- dissociative ionization of gaseous RhF(OH) into Rh(OH) + F⁺ + 2 e⁻ by electron impact: r2SCAN-D4//ωB97X-D3(BJ) (remark: not checked against measurements) 0 K thermochemical threshold energy 22.07 eV
- TiN(111) fully covered by F atoms sitting where the next N layer would be, MoF6 adsorbed, 0.93 nm² cell, gas at 10 Pa: transition-state theory on r2SCAN+rVV10 (remark: not checked against measurements; includes a rearrangement of the surface) log₁₀ of the equilibrium fractional surface coverage of the undissociated molecule at 250 °C, reactions excluded 0.0
- Cl loss from SiClCH₃* to give SiCH₃* and Cl* on the Si-terminated (210) facet of TiSi (axis convention b < c < a): harmonic transition-state theory on RPBE//rev-vdW-DF2 log10 k$_{fwd}$ (s⁻¹) at 200 °C 10.2, log10 k$_{fwd}$ (s⁻¹) at 300 °C 10.7, log10 k$_{fwd}$ (s⁻¹) at 400 °C 11.0, log10 of the reverse rate constant in s⁻¹ at 300 °C, per site at unit coverages 13.0
- F_O defect in a-In-Zn-O (In/Zn = 1/3), at an O site originally bonded to Zn at 1.99 Å, Zn at 2.02 Å, In at 2.13 Å, In at 2.30 Å: HISS (remark: a learned potential made the glass; not checked against measurements; one site in one model) (+/-) charge transition level below the CBM -0.49 eV
- P21/c monoclinic phase of HfO$_2$ with Er dopants at 6.25% of cation sites and charge-neutralizing O vacancies at 1.56% of sites, clamped to the polar phase's (111) plane at 0% biaxial strain, in its own lowest orientation, one quasi-random Hf30Er2O63 cell: r2SCAN+rVV10 (remark: the monoclinic phase is strongly distorted) mean Er charge state from Bader partitioning, positive for electron loss 2.22 e, mean Hf charge state from Bader partitioning, positive for electron loss 2.73 e, mean O charge state from Bader partitioning, positive for electron loss -1.37 e
- anatase TiO$_2$ (#141), vanadium dopant on a Ti site: r2SCAN with HSE06 band edges (remark: less sure for a partly filled d or f shell; the host's gap is unsure; this method missed its lab check) (+/0) charge transition level above the VBM 2.50 eV, (+/0) charge transition level below the CBM 1.14 eV, (0/-) charge transition level above the VBM 3.00 eV, (0/-) charge transition level below the CBM 0.64 eV
- reaction 7 Al(CH3)3(g) + TiI4(g) → Al3Ti(s) + 4 AlI(g) + 21 CH3(g): optB88-vdW//rev-vdW-DF2 (remark: this method missed its lab check, putting depositions too far uphill) reaction energy (electronic) 42.30 eV, thermodynamic driving force as ΔG of reaction at 200 °C, each gas at 1 bar 29.50 eV, thermodynamic driving force as ΔG of reaction at 300 °C, each gas at 1 bar 27.24 eV, thermodynamic driving force as ΔG of reaction at 400 °C, each gas at 1 bar 24.99 eV
- tantalum at the coincidence-lattice interface between Ru(0001) and the Si-terminated (111) face of cubic 3C-SiC, one solute atom per 0.76 nm², matched at 4:3 surface cells, rotated by 30°, SiC strained by 1.4% and 1.4%: DFT (PBEsol) (remark: the same calculation in r2SCAN missed its lab check; an idealized interface, with no sites tried inside the SiC; a lower, rearranged form on a fracture surface isn't counted; includes a transfer of charge that parted faces wouldn't have) Rice-Wang change in work of separation per solute atom, solute on the SiC fracture surface (negative if embrittling) 2.95 eV